free-standing HfO$_{2}$ slab (parent phase: polar orthorhombic Pca21, orientation: (001), cation layers: 6), polar axis along c, bare slab, optimized in-plane lattice constants, areas and face labels from the as-cut cell and its polarization | r2SCAN+rVV10 (remark: not checked against measurements; the film left that phase as it relaxed, and what it became depends on the search) | effective coordination number in cation layer 1 (counted from the polarization's positive face): 4.9 | effective coordination number in cation layer 2 (counted from the polarization's positive face): 6.2 | effective coordination number in cation layer 3 (counted from the polarization's positive face): 6.4 | effective coordination number in cation layer 4 (counted from the polarization's positive face): 6.4 | effective coordination number in cation layer 5 (counted from the polarization's positive face): 6.2 | effective coordination number in cation layer 6 (counted from the polarization's positive face): 4.9
wurtzite BeO (space group P63mc), Si on Be's site, charge +2, no free-carrier scattering, averaged over directions | HSE06 (partly with r2SCAN force constants) + T-matrix and Boltzmann transport (remark: the same calculation in r2SCAN missed its lab check on dopants that give free carriers; the defect's scattering is probably a little low) | threshold defect concentration (lowering the lattice thermal conductivity at 300 K by 10%): 9.1e+18 cm⁻³ | threshold defect concentration (lowering the lattice thermal conductivity at 300 K by 50%): 1.2e+20 cm⁻³
clean platinum (111) surface, reaction MoCl5 → MoCl4* + Cl* at a full inhibitor layer of acetic acid (bound by AcOH → C2H3O2* + ½ H2; 7.2 per nm²), 1.67 nm² surface unit cell | rev-vdW-DF2//r2SCAN+rVV10 (remark: not checked against measurements; a surface atom is drawn up, over an unknown barrier; an inhibitor lifts off the surface, over an unknown barrier; an unconfirmed saddle; includes a rearrangement of the surface; the adsorbed precursor is ionized, so this holds only at about one per cell; the inhibitors move aside, over an unknown barrier) | activation barrier (from the adsorbed state): 2.28 eV
H-terminated Si(110) except at the reaction site, reaction Si3H8(g) → SiH(SiH3)2* + H* (dissociative adsorption) at two top atoms that surface each other across a trough (bare Si and bare Si), surface cell area 1.25 nm² | r2SCAN+rVV10 | zero-point correction to the adsorption energy before reaction: -0.02 eV | zero-point correction to the reaction energy (from the separated reactants to the product): 0.02 eV
amorphous Ga-Zn mixed oxide with a molar Ga-to-Zn ratio of 1:2, Zn atom (bonded to 4 O at 1.90 to 2.03 Å), pristine, quenched model 2 | LAK on r2SCAN geometries (remark: such values missed their lab check; a learned potential made the glass) | quadrupole coupling C_Q of ⁶⁷Zn: 20.4 MHz
gaseous RuO2Cl2⁺, doublet, cation of: dichlorodioxoruthenium | ωB97X-D3(BJ) | Ru-O distance (center to ligand): 1.625 Å | Ru-Cl distance (center to ligand): 2.142 Å | Cl-Ru-Cl angle: 101 degrees | Cl-Ru-O angle: 109 degrees | O-Ru-O angle: 120 degrees
the gas-phase dissociative electron attachment e⁻ + InBr3 → InBr2⁻ + Br | ωB97M-V//ωB97X-D3(BJ) (remark: not checked against measurements) | thermochemical threshold energy at 0 K: -0.20 eV
Zn-O bond-breaking reaction between H$_{3}$PO$_{4}$ and Zn(OH)(H$_{2}$O)$_{2}$-OIn(OH)$_{2}$(H$_{2}$O) in water (model cluster for oxides of In, Ga, Zn or Sn, including IGZO and ITO), 3 additional explicit water molecules, 1 M etchant, pathway in which the metal first binds the incoming group | ωB97M-V/SMD//B3LYP-D4 (remark: this method missed its lab check; the change with temperature is unreliable; the metal has fewer neighbors than in many solids, so may react far more easily than its film; the metal may hold too few waters; ωB97M-V's barriers on metals are below measured ones; forms with a further bridge, which can be much lower, were left out) | Gibbs energy barrier at 80 °C (largest rise from the reactants or any minimum reached first): 33.8 kJ/mol | log10 of the Eyring rate per bond in s⁻¹ (80 °C, 1 mol/L of etchant): 7.9 | Gibbs energy barrier at 160 °C (largest rise from the reactants or any minimum reached first): 34.8 kJ/mol | log10 of the Eyring rate per bond in s⁻¹ (160 °C, 1 mol/L of etchant): 8.8
NiAl(110) with a mixed Al/Ni surface termination, covered by an acac adlayer, 1.64 nm² cell, acac: acetylacetonate | optB88-vdW//rev-vdW-DF2 (remark: not checked against measurements; the surface itself rearranges; at best metastable in rev-vdW-DF2; may be far too high, as forms that rebuild the surface were set aside) | mean formation energy per adsorbate (4.9 per nm², against CH4(g), H2O(g) and H2(g)): 4.69 eV
amorphous Si$_{2}$N$_{2}$O (1.7 NH$_{2}$/nm², 3.4 OH/nm², 3.4 NH/nm²), reaction O-H* + Si3H8 → O-SiH(SiH3)2* + H2, 1.18 nm² surface unit cell | rev-vdW-DF2//r2SCAN+rVV10 (remark: r2SCAN+rVV10 missed its lab check on barriers; its edge-sharing tetrahedra may be unusually reactive; one patch of a glass that a learned potential made; the slab has a lower form) | activation barrier (from the adsorbed state): 1.41 eV | transition-state energy (relative to the separated reactants): 0.89 eV
La-doped wurtzite AlN with La on 8.33% of cation sites, (0001) film, -3% biaxial strain, one Al$_{44}$La$_{4}$N$_{48}$ SQS | DFT (r2SCAN) (remark: not checked against measurements) | longitudinal sound speed along c at open circuit: 10.19 km/s
oxygen vacancy in amorphous indium–gallium oxide (In:Ga atomic ratio 1:2), N = 180 atoms, sample 4, E$_{F}$ − E$_{CBM}$ = 0, with respect to ½O$_{2}$ | hybrid DFT (HSE06) (remark: a learned potential made the glass; not checked against measurements; corrected for the glass's own relaxation) | formation energy at the most stable site (charge +2): 2.45 eV